DFT results

V_N–2H complex near the interface of Si₃N₄ on the polar GaN faces, 6.0 Å deep in GaN, interface 2, N-face (0001̄) GaN/Si₃N₄ by r2SCAN meta-GGA (remark: one site in one model; a metastable level in HSE06; its depth differs with its charge; the same calculation in HSE06 missed its lab check) → thermodynamic charge-state transition energy (+3/+2) from the valence band top of GaN 1.68 eV, thermodynamic charge-state transition energy (+2/+1) from the valence band top of GaN 0.69 eV
Si on Ga's site with added H near the interface of SiO2 on the polar faces of GaN, 3.3 Å deep in GaN, interface 1, Ga-face (0001) GaN/SiO₂ by TASK (remark: one site in one model; its depth differs with its charge; the same calculation in HSE06 missed its lab check) → thermodynamic charge-state transition energy (+2/+1) from the valence band top of GaN 1.84 eV, thermodynamic charge-state transition energy (+1/0) from the valence band top of GaN 2.36 eV
H_i near the HfO₂/GaN(0001) interface, depth 4.6 Å in amorphous HfO₂ from interface 2 (N-polar (0001̄) GaN/a-HfO₂), q = +1: bonded to 1 O, q = -1: bonded to 3 Hf by r2SCAN meta-GGA (remark: one site in one model; the same calculation in HSE06 missed its lab check) → thermodynamic charge-state transition energy (+1/-1) from the valence band top of GaN 2.18 eV